| Compound | System | Method | Remark | Result |
|---|---|---|---|---|
| overlayer of Al2O3 on (001)-oriented In0.5Ga0.5As terminated by arsenic atoms | Al atom (bonded to 1 F at 1.77 Å, 4 O at 1.94 to 2.29 Å and 1 As at 2.58 Å; bonded to the added F; 1.3 Å into the amorphous Al2O3 from the interface) at an As dangling bond (backed by one Al, one Ga and one In) with added F (charge -2; 0.1 Å into the In0.5Ga0.5As from the interface) in a stack | HSE06 ΔSCF | atoms' shifts narrowly missed their lab check; one small model of the interface; the alloy is an ordered stand-in; the passivant doesn't stay bonded at the defect; the defect has rebonded away from its first site; the frozen core made Al's shifts 12% off in test molecules | core-level Al 2p binding-energy shift (relative to the mean line inside the amorphous Al2O3 without the defect) -0.97 eV |
| a-Al2O3/β-Ga2O3(-201) | Al atom (bonded to 4 O at 1.75 to 1.87 Å; 2.4 Å from the defect's centre; 0.1 Å into the amorphous Al2O3 from the interface) at an O vacancy with added H (charge +3; 1.6 Å into the amorphous Al2O3 from the interface) in a stack | PBEsol ΔSCF on HSE06 geometries | atoms' shifts narrowly missed their lab check; one small model of the interface; the glass has partly ordered; includes a wider rearrangement of the stack; atoms move off their sites; the passivant doesn't stay bonded at the defect; the frozen core made Al's shifts 12% off in test molecules | core-level Al 2p binding-energy shift (relative to the same atom without the defect) 0.75 eV; initial-state part of the Al 2p shift (relative to the same atom without the defect) 0.80 eV; final-state (screening) part of the Al 2p shift (relative to the same atom without the defect) -0.05 eV |
| Al2O3/Si(001) interface | Al atom (bonded to 3 O at 1.73 to 1.84 Å and 1 Al at 2.46 Å; 1.6 Å from the defect's centre; 7.2 Å into the amorphous Al2O3 from the other interface) at an O vacancy (charge 0; 6.7 Å into the amorphous Al2O3 from the interface) in a stack | r2SCAN ΔSCF on HSE06 geometries | atoms' shifts narrowly missed their lab check; one small model of the interface; includes a wider rearrangement of the stack; the frozen core made Al's shifts 12% off in test molecules | core-level Al 2p binding-energy shift (relative to the mean line inside the amorphous Al2O3 without the defect) -1.61 eV |